titanium cobalt nickel silicide (TiCoNiSi) (F-43m, no. 216) by r2SCAN -> volume-specific absorption cross-section σ_abs/V of a small sphere in H₂O (400–700 nm) 9.2 μm²/μm³, volume-specific absorption cross-section σ_abs/V of a small sphere in H₂O (700–1350 nm) 6.0 μm²/μm³
C24H22CoN8O4S2 (P-1, no. 2) by r2SCAN+rVV10 shifted to the HSE06 gap -> index of refraction at 589 nm along a principal axis tilted 7° from a 1.66, refractive index n at 20° from [010] (λ = 589 nm) 1.86, index of refraction at 589 nm for light polarized 19° from the c-axis 1.97
tetragonal BaBi4Ti4O15 by r2SCAN -> number of electrons in occupied 3d states per Ti atom 2.0, VBM-referenced center of mass of the occupied Ti 3d partial DOS -3.49 eV, number of electrons in occupied 2p states per O atom 5.0, VBM-referenced center of mass of the occupied O 2p partial DOS -2.67 eV
calcium bismuth oxide (Ca7Bi3O2) (Cmmm, no. 65) by r2SCAN+rVV10 -> E_f -1.7 eV atom⁻¹
Fr2WOCl5 (I4mm) by r2SCAN+U+rVV10 -> absolute local spin moment on W including SOC 0.32 μ_B
ScPSe4 (P-1) by r2SCAN+rVV10 -> elastic constant C45 1.0 GPa, elastic constant C46 -1.4 GPa, elastic constant C56 2.3 GPa
Ca-Co-Ga compound CaCoGa5 (P4/mmm, no. 123) by r2SCAN -> E_f -0.3 eV atom⁻¹
La2SiP4 (P2_1/m, no. 11) by r2SCAN -> lanthanum 5d density of states at the Fermi energy per eV per lanthanum atom 0.074, lanthanum 4f density of states at the Fermi energy per eV per lanthanum atom 0.030, silicon 3p density of states at the Fermi energy per eV per silicon atom 0.020, phosphorus 3p density of states at the Fermi energy per eV per phosphorus atom 0.19